{"compound": "amorphous phase of InGaZnO4 (270 K/ps quench)", "system": "O atom (bonded to 1 In, 2 Ga and 1 Zn; 2.78 Å from the defect) at interstitial H (charge +1; as a hydroxyl; nearest metals Ga at 2.4 Å, Ga at 2.6 Å, In at 2.7 Å, In at 2.8 Å and Ga at 2.9 Å)", "method": "HSE06 on r2SCAN geometries", "remark": "such values missed their lab check; a learned potential made the glass", "¹⁷O quadrupolar coupling constant C_Q [MHz]": 2.80}